Calculated properties

## ZB Al0.67Sc0.33N containing 2.08% calcium and 2.08% silicon (cation basis), cell and ions relaxed to zero stress, single Al30Sc16SiCaN48 SQS cell
DFT (LDA) results
remark: not checked against measurements
total energy relative to the wurtzite structure: 110.5 meV per formula unit

## decomposition step of surface-bound cyclic CH2CH2CH2CH2CH2 to cyclic CH2CH2CH2CH2CH plus adsorbed H on Si/Ti-terminated Ti5Si3(0001)
optB88-vdW//rev-vdW-DF2 results
remark: the same calculation in rev-vdW-DF2 missed its lab check; the program warned about an electronic state
reaction barrier measured from the adsorbed reactant: 0.27 eV
apparent activation energy relative to the gas-phase reactant: -0.36 eV

## the gas-phase protolysis Ru(NH2)F4 + NH3 → Ru(NH2)2F3 + HF
transition-state theory with Eckart tunneling on ωB97M-V//ωB97X-D3(BJ) results
remark: this method missed its lab check on rates; overstated, as the saddle lies below the reactants
decadic logarithm of the reaction rate constant in cm³ per molecule per second at 100 °C in the high-pressure limit: -9.5
decadic logarithm of the reaction rate constant in cm³ per molecule per second at 200 °C in the high-pressure limit: -10.2
decadic logarithm of the reaction rate constant in cm³ per molecule per second at 300 °C in the high-pressure limit: -10.7
decadic logarithm of the reaction rate constant in cm³ per molecule per second at 400 °C in the high-pressure limit: -11.1

## hydroxylated bixbyite In2O3(111) surface with a bridging OH density of 3.4 nm⁻², reaction O-Sn(tBu)(NMe2)2* + H2O → O-Sn(tBu)(NMe2)(OH)* + HNMe2 (co-reactant's ligand exchange; following O-H* + Sn(tBu)(NMe2)3 → O-Sn(tBu)(NMe2)2* + HNMe2; the grafted Sn is bonded to one O of the surface), 1.78 nm² simulation cell
transition-state theory on rev-vdW-DF2//r2SCAN+rVV10 results
remark: r2SCAN+rVV10 missed its lab check on barriers; a higher saddle may lie on the way
log10 of the reaction rate per free site in s⁻¹ from the gas at 1 Torr and 100 °C: -0.4
log10 of the reaction rate per free site in s⁻¹ from the gas at 1 Torr and 200 °C: 0.1
log10 of the reaction rate per free site in s⁻¹ from the gas at 1 Torr and 300 °C: 0.5
log10 of the reaction rate per free site in s⁻¹ from the gas at 1 Torr and 400 °C: 0.8
log10 of the surface reaction rate constant in s⁻¹, starting from the adsorbed state, at 100 °C: 0.6
log10 of the surface reaction rate constant in s⁻¹, starting from the adsorbed state, at 200 °C: 3.1

## Cu2O in Pn-3m, Zn on Cu's site next to Zn on Cu's site, in its lowest form at each charge
DFT-HSE06 results
remark: the supercell may bias an open shell's anisotropy; not checked against measurements
algebraically smallest eigenvalue of Pij, the elastic dipole tensor, in the +1 charge state with EF at the valence-band edge (positive if the crystal expands): 3.6 eV
intermediate principal double-force moment of the defect (elastic dipole, positive = expansive), charge +1, Fermi level at the top of the valence band: 4.6 eV
most positive principal value of the elastic dipole tensor for charge state +1, Fermi level pinned at the VBM (positive for an expansive defect): 5.2 eV

## low-cristobalite SiO2(101) (single-silanol coverage: 4.9 nm⁻²), band of the O-H stretch of weakly hydrogen-bonded OH bonded to Si (the higher in wavenumber of 2 such; 2 modes per cell) at the reacting site before the step O-H* + Ru(EtCp)(dmpd) → O-Ru(EtCp)* + Hdmpd (dmpd = 2,4-dimethylpentadienyl), slab model with a cell area of 1.6 nm²
DFT-PBEsol results
average bond length for the stretching mode: 0.979 Å

## wurtzite AlN, Hf_Al-Zn_Al pair, charge -1, spin 1/2, about Cs symmetry, nucleus: Hf with 5 N at 2.04 to 2.90 Å, part of the defect and with the most spin
PBEsol on HSE06 geometries results
remark: hardly checked against measurements for such a metal; the orbital term is left out, and may be large; the isotropic part lacks core polarization
¹⁷⁷Hf isotropic hyperfine parameter a_iso: 94.3 MHz
axial part (A∥ − A_iso)/2 of the ¹⁷⁷Hf hyperfine tensor: 19.2 MHz

## zinc-blende CdS in F-43m, Pb on Cd's site, with the pure elements as reservoirs
rev-vdW-DF2 with HSE06 band edges results
remark: not checked against measurements
energy of defect formation with the Fermi level at the gap centre: 0.95 eV
q minimizing the formation energy E_f(q) at EF = Eg/2 above the VBM: 0.00 e

## the aqueous cleavage of the Si-Si bond of SiH2(OH)-SiH3 (a cluster model of silicon) by NH2O⁻, 3 further explicit waters, etchant at 1 mol/L, associative path
ωB97M-V/SMD//B3LYP-D4 results
remark: this method missed its lab check
gas-phase electronic term ΔE‡_gas of the Gibbs energy of activation at 25 °C: 26.0 kJ mol⁻¹
implicit solvation term in ΔG‡ (25 °C): -3.6 kJ mol⁻¹
ΔZPE‡ at 25 °C: -1.3 kJ mol⁻¹
thermal correction to ΔH‡ at 25 °C (ZPE not included): -2.7 kJ mol⁻¹
-TΔS term in the Gibbs free energy barrier at 25 °C: 8.7 kJ mol⁻¹

## the reaction IrF6* + Si* → IrF5* + SiF* on Ir(100)
r2SCAN+rVV10//rev-vdW-DF2 results
remark: the same calculation in rev-vdW-DF2 missed its lab check; the path may rise further; only an estimate, as no saddle converged
Ea relative to separately adsorbed reactants: 0.12 eV

## gaseous IrBr(CO), name: bromo(carbonyl)iridium
G0W0@ωB97X-D3(BJ)//ωB97X-D3(BJ) results
remark: not checked against measurements
binding energy of occupied level 7, counted from the highest, with levels of like energy grouped: 11.5 eV
binding energy of occupied level 8, counted from the highest, with levels of like energy grouped: 11.6 eV
binding energy of occupied level 9, counted from the highest, with levels of like energy grouped: 12.0 eV
binding energy of occupied level 10, counted from the highest, with levels of like energy grouped: 12.0 eV
binding energy of occupied level 11, counted from the highest, with levels of like energy grouped: 16.6 eV
binding energy of occupied level 12, counted from the highest, with levels of like energy grouped: 17.2 eV

## reaction AlH3(N(CH3)3)* → AlH3* + N(CH3)3* on Al-terminated RuAl(100) precovered with 2.5 acac per nm², 1.61 nm² cell, acac: acetylacetonate
rev-vdW-DF2 results
remark: this method missed its lab check on clean surfaces' barriers; the barrier may be too high, as the path starts above the reactants' lowest state; the clean surface's cell may differ in width
ΔETS relative to the clean surface (gas-phase reference for both): 0.60 eV

## amorphous In-Ga oxide (In:Ga = 1:2), Ga atom (bonded to 4 O; 2.50 Å from the defect) at interstitial H (charge -1; as a hydroxyl; nearest metals Ga at 2.5 Å, Ga at 2.6 Å, In at 2.9 Å, In at 3.1 Å and Ga at 3.3 Å)
DFT-r2SCAN results
remark: not checked against measurements; a learned potential made the glass; it may ionize in a larger cell; metals trap two of the electrons, and in HSE06 such forms are almost never as stable as charge +1; without the cell's charged background, about 0.2 eV higher per unit of positive charge; with the core hole its sign may differ
initial-state ΔBE(Ga 1s) vs. the Ga mean in the defect-free film: 0.23 eV
initial-state Ga 1s core-level binding energy shift relative to the same atom in the defect-free structure: 0.27 eV

## polar orthorhombic (Pca21) ZrO2 with Zn on 3.12% of the cation sites and compensating vacancies on 1.56% of the O sites, (001) film at +2% biaxial strain, one quasi-random Zr31ZnO63 cell
r2SCAN+rVV10 results
mean atomic charge of Zn from Bader analysis: 1.36 e
mean atomic charge of Zr from Bader analysis: 2.69 e
mean atomic charge of O from Bader analysis: -1.34 e

## on Pt(111), the step BHOC(CH3)(CHC(CH3)(O))(a) → acac(a) + BH(a), acac: acetylacetonate
harmonic transition-state theory on rev-vdW-DF2 results
remark: this method missed its lab check on barriers
lg(k_fwd/s⁻¹) at 200 °C: 1.9
lg(k_fwd/s⁻¹) at 300 °C: 3.8
lg(k_fwd/s⁻¹) at 400 °C: 5.2
log10 of the reverse reaction rate per site in s⁻¹ at unit coverages and 300 °C: 7.9

## SiH2I2 on hydroxyl-covered wurtzite ZnO(0001), bridging OH density 5.6 nm⁻², adsorbed without dissociation, 0.92/nm²
r2SCAN+rVV10 results
remark: the slab has an unscreened polarization field; at best metastable, as a reacted form is lower in r2SCAN+rVV10; a bond of the surface opens
shortest bond length between an Si atom of the adsorbate and an O atom of the surface: 1.73 Å
shortest H···I hydrogen-bond distance (surface O-H donor): 2.50 Å
largest I-Si bond length change upon adsorption: 0.360 Å
largest Si-H bond length change upon adsorption: 0.023 Å

## diamond-cubic Ge in Fd-3m, Mg_Ge, at the measured lattice, charge -1, spin 1/2, about Cs symmetry, nucleus: Ge with 3 Ge at 2.42 Å and 1 Mg at 2.57 Å, with the most spin
DFT-HSE06 results
remark: not fully relaxed; probably depends on the cell's size; sensitive to the k-mesh
integrated spin magnetization in the atom's Voronoi volume: 0.214 electrons
site-projected net spin of s character (PAW sphere): 0.008 electrons
PAW-sphere p spin population of the atom: 0.123 electrons
integrated d spin density inside the atomic PAW sphere: 0.002 electrons

## aqueous cleavage of the Si-H bond of Si(OH)-H on an edge of a ten-atom cage cut from silicon and capped with H, as on a (100) face (a cluster model of silicon) by OH⁻ with N(CH3)4⁺, explicit solvation by 3 extra waters, 1 molar etchant in preassociated form, associative channel
ωB97M-V/SMD//B3LYP-D4 results
remark: this method missed its lab check
Gibbs energy of activation at 25 °C taken as the largest increase from the reactants or any preceding minimum: 48.3 kJ mol⁻¹
log10 of the Eyring rate constant per bond (s⁻¹) at 25 °C and 1 M preassociated etchant: 4.3

## amorphous Ta2O5 with a surface OH density of 4.7 nm⁻², etch step HCl(g) → Cl (held as an anion, near the surface but with no covalent bond to it) + H (on 1 O) (HCl splitting its H-Cl bond, starting over Ta and O), lateral cell size: 1.27 nm²
HSE06-D3(BJ)//r2SCAN+rVV10 results
remark: one patch of a glass that a learned potential made; the surface is metastable, as it has a lower form
calculated HOMO–LUMO gap of the thin slab before the step, including surface states: 4.80 eV
HOMO level of the slab before the etch step (E_vac = 0): -7.42 eV
E_LUMO (slab, before reaction, vs. vacuum): -2.62 eV
calculated Eg of the thin slab with adsorbed products, surface states included: 4.59 eV

## zinc-blende GaP in F-43m, Pt_Ga, charge -2, spin 1/2, about Cs symmetry, nucleus: Pt with 4 P at 2.32 to 2.33 Å, part of the defect and with the most spin
PBEsol on HSE06 geometries results
remark: transition-metal guests' couplings missed their lab check; much of the isotropic part may be the PAW potential's error; the orbital term is left out, and may be large
average of the three principal values of the ¹⁹⁵Pt hyperfine tensor: -36.7 MHz

## aqueous Ge-Si scission with OH⁻ as the etching species (Ge(SiH3)(OH)2-SiH3 cluster for SiGe), 4 extra explicit H2O, [etchant] = 1 M, associative pathway
r2SCAN-D4/SMD//B3LYP-D4 results
remark: this method missed its lab check; the change with temperature is unreliable; ωB97M-V's barriers for Ge and SiGe are far above those from measured etch rates
log10 of the per-bond transition state theory rate in s⁻¹ at 80 °C in 1 M etchant: 0.5

## Si(110) surface with each topmost Si atom bonded to one H atom, etch step (*Si)(*SiH)2Si(OCH3) + HCl(g) → (*Si)(*SiH)SiCl(OCH3) + *SiH2 (HCl breaking the Si-Si chain bond), lateral cell size: 1.25 nm²
transition-state theory on rev-vdW-DF2//r2SCAN+rVV10 results
remark: r2SCAN+rVV10 missed its lab check on barriers
log10 of the reaction rate per free site in s⁻¹ from the gas phase at 1 Torr and 25 °C: -17.8
log10 of the reaction rate per free site in s⁻¹ from the gas phase at 1 Torr and 250 °C: -8.9
log10 of the reaction rate per free site in s⁻¹ from the gas phase at 1 Torr and 600 °C: -4.0
log10 k (k in s⁻¹, reaction from the adsorbed state, 25 °C): -11.3
log10 k (k in s⁻¹, reaction from the adsorbed state, 250 °C): -1.1

## amorphous In-Ga-Zn-O (In:Ga:Zn = 2:3:1), O atom (of a hydroxyl; neighbours Ga at 1.90 Å (which has 4 O), In at 2.24 Å (6 O), In at 2.57 Å (4 O); H at 0.989 Å; 0.99 Å from the defect) at interstitial H (charge -1; as a hydroxyl; nearest metals Ga at 2.4 Å, Ga at 2.8 Å, Zn at 2.8 Å, In at 2.9 Å and In at 3.1 Å)
r2SCAN ΔSCF results
remark: a learned potential made the glass; it may ionize in a larger cell; metals trap two of the electrons, and in HSE06 such forms are almost never as stable as charge +1; includes a lasting rearrangement of the glass; without the cell's charged background, about 0.2 eV higher per unit of positive charge
ΔEB(O 1s) with respect to the pristine-film O average: 1.57 eV

## Ga2O3 in C2/m, isostructural with β-Ga2O3, b < c < a setting, β = 104°, uniaxial deformation normal to (010) without Poisson relaxation
DFT-r2SCAN results
remark: past the first instability in r2SCAN
true tensile stress at 27% strain: 31.4 GPa

## Nb in Im-3m, migration of the Zn interstitial
RPBE on r2SCAN geometries results
remark: the same calculation in r2SCAN missed its lab check
height of the highest saddle point above the substitutional configuration of the diffusing atom: 3.09 eV

## clean Al(111), surface Al atom (bonded to 9 Al, and to F of the adsorbate; 0.2 Å above the adsorbate-free surface's top heavy atom) beside intact adsorbed WF6, at a coverage of 0.91/nm²
r2SCAN ΔSCF on r2SCAN+rVV10 geometries results
remark: its lab check passed, but had no case like this; partly dissociated, with a bond stretched by over 18%; at best metastable, as a reacted form is lower
Al 2p3/2 core-level binding energy relative to EF (calibrated against one experimental peak): 73.17 eV
binding energy offset of the aluminum 2p3/2 photoemission peak from the substrate's own peak: 0.52 eV
Al 2p3/2 core-level shift excluding final-state screening, relative to the same line of the substrate: 0.38 eV
relaxation contribution to the Al 2p3/2 chemical shift with respect to the substrate peak: 0.14 eV

## amorphous In-Ga-Zn-O (In:Ga:Zn = 1:3:2), O atom (bonded to 1 In, 1 Ga and 2 Zn at 1.87 to 2.32 Å), no defects, quench #8
LAK on r2SCAN geometries results
remark: such values missed their lab check; a learned potential made the glass; the sign means little, as η is near 1
oxygen-17 quadrupolar coupling C_Q: -2.11 MHz

## amorphous ternary oxide containing gallium and zinc in a mole ratio of 1 to 1, O atom (bonded to 2 Ga and 1 Zn; 2.97 Å from the defect) at interstitial H (charge -1; as H on metal; nearest metals Zn at 1.6 Å, Zn at 1.7 Å, Ga at 2.8 Å, Ga at 3.3 Å and Zn at 3.4 Å)
DFT-r2SCAN results
remark: not checked against measurements; a learned potential made the glass; usually not the lowest form at this charge; includes a lasting rearrangement of the glass; without the cell's charged background, about 0.2 eV higher per unit of positive charge; with the core hole its sign may differ
initial-state ΔBE(O 1s) vs. the O mean in the defect-free film: -0.13 eV
initial-state O 1s core-level binding energy shift relative to the same atom in the defect-free structure: -0.04 eV

## aqueous reaction HF + H16GeSi9 (SMILES [SiH2]1[SiH]2[SiH2][SiH]3[SiH2][SiH]1[SiH2][SiH]([SiH2]2)[GeH2]3) → H17FGeSi9 (SMILES F[SiH]1[SiH2][SiH]2[SiH2][SiH]([GeH3])[SiH2][SiH]([SiH2]1)[SiH2]2), 1 M in pure H2O, no dissociation, no explicit solvent waters
LC-ωPBE-D3(BJ)/SMD//B3LYP-D4 results
remark: checked against only a few measurements; the continuum hydrates HF too weakly
ΔG of reaction (25 °C): -29.5 kJ mol⁻¹

## P-4m2 GaAlAs2 with 6.8×10²⁰ Zn atoms/cm³ occupying 6.25% of the Al positions, ordered alloy phase, periodic dopants in the neutral charge state, undoped r2SCAN lattice vectors, spin-orbit effects omitted
HSE06 on r2SCAN geometries results
remark: not checked against measurements
number of free holes per dopant atom: 1
calculated EC − EV of the undoped host: 1.825 eV

## 4H-SiC in P63mc, Cl_C, 4H phase, 1×10²⁰ cm⁻³ defects on C h sites, charge state -1, without free-carrier scattering, orientationally averaged
PBEsol (partly with r2SCAN force constants) + T-matrix and Boltzmann transport results
remark: the same calculation in r2SCAN missed its lab check on dopants that give free carriers; from a small supercell, whose images affect the defect strongly
LTC at 300 K with the defect modelled solely by its mass difference ΔM: 318 W/(m K)

## amorphous In-Ga-Zn-O (In:Ga:Zn = 1:1:2), 90 O atoms, no defects, quench #7
DFT-r2SCAN results
remark: not checked against measurements; a learned potential made the glass
initial-state σ(ΔEB) of O 1s across atoms: 0.35 eV
most negative O 1s core-level binding-energy shift from the average (initial-state approximation): -0.83 eV
most positive initial-state O 1s chemical shift from the average binding energy of these oxygen atoms: 0.88 eV